Calculated properties

Compound & Case & Functional & Remark & Energy offset of the reversed-polarization state from the starting state, without dopant migration [meV per formula unit] & Switched charge density along c divided by two (Ps) [μC/cm²] \\
\hline
wurtzite AlN with Sr on 12.5% of the cation sites and Hf on 12.5% of the cation sites & stress-free, one quasi-random Al36Sr6Hf6N48 cell, uniform polarization reversal through the layered hexagonal structure & DFT (LDA) & not checked against measurements & -14.8 & 118.9 \\
polar orthorhombic (Pca21) ZrO2 with N on 3.12% of the anion sites and compensating vacancies on 1.56% of the O sites & (001) film strained +2% biaxially, Zr32O61N2 model cell, polarization reversed uniformly by way of the tetragonal structure & DFT-PBEsol & not checked against measurements; the tetragonal structure is distorted & 8.9 & 43.0 \\
polar o-Hf0.5Zr0.5O2 with 3.12% of the cations replaced by Ba and 1.56% of the O sites left vacant as compensation & (111) epitaxial film, biaxial strain of +1%, alloy modelled by one Zr16Hf15BaO63 SQS, spatially uniform switching where the spacer layers turn polar and the polar layers turn into spacers & DFT-PBEsol & not checked against measurements & 21.4 & 47.8 \\
polar orthorhombic (Pca21) Hf0.5Zr0.5O2 with La on 12.5% of the cation sites and Mo on 6.25% of the cation sites & stress-free, one quasi-random Hf13Zr13La4Mo2O64 cell, uniform polarization reversal through the tetragonal structure & r²SCAN+rVV10 & not checked against measurements & -3.4 & 40.1 \\